Sc2ZnSnO6 (space group R3), uniaxial [0001] strain of -1% by evGW0@r2SCAN => theoretical VBM–CBM gap 5.36 eV